Computed values

With DFT-PBEsol, we obtain for Li2ZnF4 [Fd-3m] a shear modulus of elasticity of 24 GPa and an elastic modulus (E) of 65 GPa.